Calculated properties

AuIn(110) surface (space group P4/mmm), film thickness 10.7 Å by PBE → work function 4.39 eV
In<sub>2</sub>Ga<sub>2</sub>As<sub>3</sub>Sb(11-20) surface (space group R3m), film thickness 6.4 Å by r2SCAN (remark: doubtful: it includes the strain energy of another functional's geometry) → surface energy σ 0.59 J m⁻²
In4AsP3 (space group P-43m), neutral P vacancy, 32-atom cell by SCAN (remark: doubtful: the moment doesn't fit the electron count, so bands are partly filled on this k-mesh) → net magnetic moment of the simulation cell (spin only) 0.852 μB, maximum atom-resolved spin moment 0.048 μB
chalcopyrite MgGeP<sub>2</sub>(110) surface, film thickness 4.1 Å by HSE06@PBE → computed minimum direct energy gap 2.135 eV [experiment: bulk MgGeP2 (sphalerite, F-43m): band gap = 2.0 eV]
Ti<sub>2</sub>NbN<sub>3</sub> (space group Immm), neutral Nb-site vacancy (V<sub>Nb</sub>), 30-atom cell, chemical potentials of the pure elements by PET-MAD-S 1.6 (machine-learned potential) → energy of formation 1.15 eV
ReSTe(001) surface (space group F-43m), film thickness 10.2 Å by PBE → work function 4.63 eV
Mo<sub>3</sub>S<sub>4</sub>Se<sub>2</sub> (space group Cm), 2D form, 1L nanosheet by PBE+D3(BJ) → cleavage energy E<sub>cl</sub> 0.51 J m⁻²
tetragonal AgGaS<sub>2</sub>(110) surface, film thickness 4.1 Å by HSE06+D3(BJ)-ATM → computed band gap E<sub>g</sub> 3.52 eV [experiment: bulk AgGaS2 (I-42d): band gap = 2.56 eV]
GaAl (space group Pm), substitutional Ge impurity at the Al site (Ge<sub>Al</sub>) (next to 8 Al and 4 Ga), 1/16 substitution by MACE-MPA-0 (machine-learned potential) (remark: doubtful: it relaxed to a cell whose proportions differ from the given one's by over 8%) → substitutional energy 0.29 eV
Ca2Ge (space group Pnma), (010) surface, 9.6 Å film by HSE06 → computed band gap E<sub>g</sub> 0.40 eV
Ag2In5 (space group C2/m) by PET-MAD-S 1.6 (machine-learned potential) (remark: without LO-TO splitting) → top zone-centre optical mode 133 cm-1
CuPt-ordered InGaAs<sub>2</sub>(11-20) surface (space group R3m), film thickness 8.3 Å by HSE06 → computed band gap E<sub>g</sub> 1.73 eV [experiment: Ga0.5In0.5As (alloy, F-43m): band gap = 0.72 eV (polycrystal, 300 K, direct, n = 5e16 to 2.5e18 cm-3, photoconductivity)]